DFT results

Mo$_2$WS$_5$Se (P3m1) by PBE+D3(BJ) -> density 6.440 g/cm³, mean distance to the nearest neighbour 2.417 Å, lattice constant a 3.174 Å, lattice constant c 18.18 Å, mean distance from the W site to its 6 nearest neighbours 2.412 Å